Calculations on interstitial H in the near-interface region of the Al2O3/As-terminated GaAs(001) system (1.0 Å into GaAs, measured from its bottom As-terminated (001) boundary with Al2O3 (interface 2), bonds to As: 1 at q = +1, 1 at q = -1) with HSE (remark: one site in one model; this method missed its lab check) yield a Fermi contact coupling of 75As at the atom carrying the most spin, charge state 0 of 303.9 MHz.
Calculations on an In vacancy near the Al2O3/As-terminated In0.5Ga0.5As(001) interface (In0.5Ga0.5As side of interface 2, 2.3 Å in, lower (001) face of In0.5Ga0.5As with As termination against Al2O3, 4 As first neighbours) with HSE (remark: one site in one model; this method missed its lab check) yield a Fermi contact coupling of 75As at the atom carrying the most spin, charge state -2 of -26.1 MHz.
With HSE, we obtain for the As_Ga centre near the interface of HfO2-capped GaAs(110) (7.1 Å into the GaAs from interface 2, lower (110) GaAs surface against HfO2, 4 As nearest neighbours) (remark: one site in one model; this method missed its lab check) a Fermi contact coupling of 75As at the atom carrying the most spin, charge state +1 of 251.9 MHz.